First-principles data

tetragonal GeSi3 in P-4m2, Ir substitutional on Si (IrSi), at the 1c position of the ordered alloy, a site surrounded by 4 Si at 2.36 Å on average, with chemical potentials set to their elemental values / HSE06 (remark: a hybrid suits this metal reservoir poorly; not checked against measurements) / ΔH_f (E_F = E_VBM + E_g/2): 0.49 eV / lowest-formation-energy charge state at midgap: 0.00 e / formation energy (charge +1, Fermi level at VBM): 0.04 eV / formation energy (charge 0, Fermi level at VBM): 0.49 eV / formation energy (charge -1, Fermi level at VBM): 1.20 eV
3C-silicon carbide, B interstitial (B_i), chemical potentials referenced to the elemental phases / HSE06 (remark: a lower state may be missing; not checked against measurements) / ΔH_f (E_F = E_VBM + E_g/2): 4.56 eV / lowest-formation-energy charge state at midgap: 3 e / formation energy (charge +3, Fermi level at VBM): 1.22 eV / formation energy (charge +2, Fermi level at VBM): 2.62 eV / formation energy (charge +1, Fermi level at VBM): 4.21 eV
2H-molybdenum disulfide in P6_3/mmc, N substitutional on S (NS), chemical potentials referenced to the elemental phases / HSE06 (remark: not checked against measurements) / ΔH_f (E_F = E_VBM + E_g/2): 1.79 eV / lowest-formation-energy charge state at midgap: -1 e / formation energy (charge 0, Fermi level at VBM): 2.17 eV / formation energy (charge -1, Fermi level at VBM): 2.52 eV
monoclinic HZO (HfZrO4) in P2_1, Ga substitutional on Zr (GaZr), ordered alloy, chemical potentials referenced to the elemental phases / HSE06 (remark: a hybrid suits this metal reservoir poorly; not checked against measurements) / ΔH_f (E_F = E_VBM + E_g/2): 6.07 eV / lowest-formation-energy charge state at midgap: -1 e / formation energy (charge +1, Fermi level at VBM): 6.50 eV / formation energy (charge -1, Fermi level at VBM): 8.94 eV
γ-indium monoselenide, Ta interstitial (Ta_i), chemical potentials referenced to the elemental phases / rev-vdW-DF2 with HSE06 band edges (remark: a lower state may be missing; not checked against measurements) / ΔH_f (E_F = E_VBM + E_g/2): 2.99 eV / lowest-formation-energy charge state at midgap: 1 e
zincblende gallium phosphide, As substitutional on P (AsP), chemical potentials referenced to the elemental phases / r2SCAN with HSE06 band edges (remark: not checked against measurements) / ΔH_f (E_F = E_VBM + E_g/2): 0.21 eV / lowest-formation-energy charge state at midgap: 0.00 e
B4 zinc oxide, Pd interstitial (Pd_i), chemical potentials referenced to the elemental phases / rev-vdW-DF2 with HSE06 band edges (remark: a lower state may be missing; not checked against measurements) / ΔH_f (E_F = E_VBM + E_g/2): 3.83 eV / lowest-formation-energy charge state at midgap: 1 e
hafnon (hafnium silicate), Mo substitutional on Si (MoSi), chemical potentials referenced to the elemental phases / rev-vdW-DF2 with HSE06 band edges (remark: not checked against measurements) / ΔH_f (E_F = E_VBM + E_g/2): 5.65 eV / lowest-formation-energy charge state at midgap: 1 e
zincblende boron phosphide in F-43m, W substitutional on B (WB), chemical potentials referenced to the elemental phases / r2SCAN with HSE06 band edges (remark: not converged with the cell's size; not checked against measurements) / ΔH_f (E_F = E_VBM + E_g/2): 5.88 eV / lowest-formation-energy charge state at midgap: 0.00 e
zinc-blende GaAs in F-43m, I on As's site, with the pure elements as reservoirs / r2SCAN with HSE06 band edges (remark: not converged with the cell's size; not checked against measurements) / ΔH_f (E_F = E_VBM + E_g/2): 1.82 eV / lowest-formation-energy charge state at midgap: 2 e
MgO in Fm-3m, S on O's site, with the pure elements as reservoirs / HSE06 (remark: not checked against measurements) / ΔH_f (E_F = E_VBM + E_g/2): 5.24 eV / lowest-formation-energy charge state at midgap: 0.00 e / formation energy (charge +3, Fermi level at VBM): 4.60 eV / formation energy (charge +1, Fermi level at VBM): 4.61 eV / formation energy (charge 0, Fermi level at VBM): 5.24 eV
wurtzite GaN in P63mc, Ge on Ga's site, with the pure elements as reservoirs / rev-vdW-DF2 with HSE06 band edges (remark: not checked against measurements) / ΔH_f (E_F = E_VBM + E_g/2): 0.46 eV / lowest-formation-energy charge state at midgap: 1 e
cubic carbon (C) in Fd-3m, As interstitial (As_i), chemical potentials referenced to the elemental phases / r2SCAN with HSE06 band edges (remark: a lower state may be missing; not converged with the cell's size; not checked against measurements) / ΔH_f (E_F = E_VBM + E_g/2): 21.06 eV / lowest-formation-energy charge state at midgap: 1 e
Pb2ZrTiO6 in R3m, As on Ti's site, with the pure elements as reservoirs / HSE06 (remark: a hybrid suits this metal reservoir poorly; not checked against measurements) / ΔH_f (E_F = E_VBM + E_g/2): 6.58 eV / lowest-formation-energy charge state at midgap: 1 e / formation energy (charge +1, Fermi level at VBM): 4.62 eV / formation energy (charge -1, Fermi level at VBM): 9.56 eV
2H-tungsten diselenide, Mg substitutional on W (MgW), chemical potentials referenced to the elemental phases / r2SCAN+rVV10 with HSE06 band edges (remark: not checked against measurements) / ΔH_f (E_F = E_VBM + E_g/2): 2.01 eV / lowest-formation-energy charge state at midgap: -1 e
monoclinic ZrO2 in P21/c, Pt on Zr's site, in the growth that favours it most, with chemical potentials relative to the elements of 0 eV for Pt and -9.04 eV for Zr / r2SCAN with HSE06 band edges (remark: not checked against measurements) / ΔH_f (E_F = E_VBM + E_g/2): 1.46 eV
YAl3N4 in Cm, As on Al's site, an ordered alloy, on the 2a site with 4 N neighbours at a mean 1.96 Å, in the growth that favours it most, with chemical potentials relative to the elements of -0.75 eV for As and -2.23 eV for Al / r2SCAN with HSE06 band edges (remark: the host itself is unstable; the chemical potentials are unsure; not checked against measurements) / ΔH_f (E_F = E_VBM + E_g/2): 2.70 eV
normal spinel magnesium aluminate, Ge substitutional on Al (GeAl), chemical potentials referenced to the elemental phases / HSE06 (remark: not checked against measurements) / ΔH_f (E_F = E_VBM + E_g/2): 4.19 eV / lowest-formation-energy charge state at midgap: 1 e / formation energy (charge +1, Fermi level at VBM): 0.60 eV / formation energy (charge -1, Fermi level at VBM): 11.57 eV
2H-molybdenum diselenide, Al substitutional on Mo (AlMo), chemical potentials referenced to the elemental phases / rev-vdW-DF2 with HSE06 band edges (remark: not checked against measurements) / ΔH_f (E_F = E_VBM + E_g/2): 2.45 eV / lowest-formation-energy charge state at midgap: -1 e
2H-tungsten disulfide, Zn interstitial (Zn_i), chemical potentials referenced to the elemental phases / r2SCAN+rVV10 with HSE06 band edges (remark: a lower state may be missing; not checked against measurements) / ΔH_f (E_F = E_VBM + E_g/2): 1.95 eV / lowest-formation-energy charge state at midgap: 1 e
ZnInGaO4 in R3m, Gd on Ga's site, with the pure elements as reservoirs / rev-vdW-DF2 with HSE06 band edges (remark: the guest's 4f shell is frozen; not checked against measurements) / ΔH_f (E_F = E_VBM + E_g/2): -2.40 eV / lowest-formation-energy charge state at midgap: 0.00 e
cristobalite-like germanium diselenide in I-42d, As substitutional on Se (AsSe), chemical potentials referenced to the elemental phases / r2SCAN+rVV10 with HSE06 band edges (remark: not checked against measurements) / ΔH_f (E_F = E_VBM + E_g/2): 1.27 eV / lowest-formation-energy charge state at midgap: 0.00 e
bixbyite In2O3 in Ia-3, interstitial Al, with the pure elements as reservoirs / r2SCAN with HSE06 band edges (remark: a lower state may be missing; an unsure finite-size correction; not checked against measurements) / ΔH_f (E_F = E_VBM + E_g/2): -4.69 eV / lowest-formation-energy charge state at midgap: 3 e
monoclinic arsenic triselenide (As2Se3) in C2/m, Cu interstitial (Cu_i), chemical potentials referenced to the elemental phases / rev-vdW-DF2 with HSE06 band edges (remark: a lower state may be missing; not checked against measurements) / ΔH_f (E_F = E_VBM + E_g/2): 0.44 eV / lowest-formation-energy charge state at midgap: 1 e
tetragonal hafnium oxide (HfO2) in P4_2/nmc, Bi substitutional on Hf (BiHf), chemical potentials referenced to the elemental phases / r2SCAN with HSE06 band edges (remark: not checked against measurements) / ΔH_f (E_F = E_VBM + E_g/2): 7.83 eV / lowest-formation-energy charge state at midgap: -1 e
beta-Ga2O3 in C2/m, La on Ga's site, on the 4i site with 6 O neighbours at a mean 2.00 Å, with the pure elements as reservoirs / HSE06 (remark: a hybrid suits this metal reservoir poorly; not checked against measurements) / ΔH_f (E_F = E_VBM + E_g/2): -1.89 eV / lowest-formation-energy charge state at midgap: 0.00 e / formation energy (charge 0, Fermi level at VBM): -1.89 eV
tausonite (strontium titanate), Na substitutional on Ti (NaTi), chemical potentials referenced to the elemental phases / HSE06 (remark: a hybrid suits this metal reservoir poorly; not checked against measurements) / ΔH_f (E_F = E_VBM + E_g/2): 8.19 eV / lowest-formation-energy charge state at midgap: -3 e / formation energy (charge 0, Fermi level at VBM): 11.24 eV / formation energy (charge -3, Fermi level at VBM): 13.19 eV
beta-silicon nitride, Pd substitutional on Si (PdSi), chemical potentials referenced to the elemental phases / rev-vdW-DF2 with HSE06 band edges (remark: not checked against measurements) / ΔH_f (E_F = E_VBM + E_g/2): 7.89 eV / lowest-formation-energy charge state at midgap: -1 e
Ta3N5 in Cmcm, Fe on Ta's site, on the 4c site with 6 N neighbours at a mean 2.08 Å, with the pure elements as reservoirs / r2SCAN with HSE06 band edges (remark: not checked against measurements) / ΔH_f (E_F = E_VBM + E_g/2): 5.60 eV / lowest-formation-energy charge state at midgap: -2 e
sphalerite zinc selenide, Ti interstitial (Ti_i), chemical potentials referenced to the elemental phases / HSE06 (remark: a lower state may be missing; a hybrid suits this metal reservoir poorly; not checked against measurements) / ΔH_f (E_F = E_VBM + E_g/2): 0.71 eV / lowest-formation-energy charge state at midgap: 2 e / formation energy (charge +3, Fermi level at VBM): -1.85 eV / formation energy (charge +2, Fermi level at VBM): -1.71 eV / formation energy (charge +1, Fermi level at VBM): -0.13 eV
orthorhombic GeAsSe in Pnna, Ru interstitial (Ru_i), chemical potentials referenced to the elemental phases / HSE06 (remark: a lower state may be missing; a hybrid suits this metal reservoir poorly; not checked against measurements) / ΔH_f (E_F = E_VBM + E_g/2): 1.57 eV / lowest-formation-energy charge state at midgap: 0.00 e / formation energy (charge +2, Fermi level at VBM): -0.02 eV / formation energy (charge +1, Fermi level at VBM): 0.69 eV / formation energy (charge 0, Fermi level at VBM): 1.57 eV / formation energy (charge -1, Fermi level at VBM): 3.28 eV
CuAu-ordered AlGaAs2, H substitutional on As (HAs), ordered alloy, chemical potentials referenced to the elemental phases / HSE06 (remark: not checked against measurements) / ΔH_f (E_F = E_VBM + E_g/2): 3.41 eV / lowest-formation-energy charge state at midgap: 0.00 e / formation energy (charge +2, Fermi level at VBM): 1.99 eV / formation energy (charge 0, Fermi level at VBM): 3.41 eV / formation energy (charge -2, Fermi level at VBM): 6.12 eV